alpha-Al₂O₃, Ru interstitial defect (Ruᵢ), charge -1, spin 1/2, about C1 symmetry, nucleus: O with 3 Al at 1.80 to 1.97 Å, 2.77 Å from the atom with the most spin by r2SCAN on HSE06 geometries (remark: this charge is never the stable one) => quadrupolar coupling constant χ of oxygen-17 2.46 MHz, spin density integrated over the atom's Voronoi cell 0.070 electrons